Calculated properties

CaPt4Si4 (I422); DFT (r2SCAN); average volume per atom 18 Å³ per atom
CsNb₂CSe₂ (P4/mmm); r2SCAN+rVV10; average volume per atom 23 Å³ per atom
Li₃MgTaO₅ (Cm); DFT (r2SCAN); average volume per atom 9 Å³ per atom
KTlBi2S4 (Imma); r2SCAN+rVV10; average volume per atom 27 Å³ per atom
RbReO₄ (rubidium perrhenate) (I4₁/amd); DFT (r2SCAN); average volume per atom 22 Å³ per atom
Ca₂CoTaO₆ (C2/m), no spin; r2SCAN+U; average volume per atom 11 Å³ per atom
BaSrNH (P3m1); r2SCAN+rVV10; average volume per atom 21 Å³ per atom
Ag₂SiP₂ (I4̄2d); DFT (r2SCAN); average volume per atom 18 Å³ per atom